First-principles data

Ni₇Si₃ (510) surface (space group C2/m) | BEEF-vdW, on RPBE's structures | energy of adsorption Ead of sulfur at the BEEF-vdW level -1.69 eV
ε1-Cu₃Ge (001) surface (space group Pmmn) | BEEF-vdW, on RPBE's structures | energy of adsorption Ead of sulfur at the BEEF-vdW level -0.91 eV
Cu₇Al₃ (510) surface (space group C2/m) | BEEF-vdW, on RPBE's structures | energy of adsorption Ead of sulfur at the BEEF-vdW level -1.44 eV
Cu₄Al (111) surface (space group P2₁3) | BEEF-vdW, on RPBE's structures | energy of adsorption Ead of sulfur at the BEEF-vdW level -1.68 eV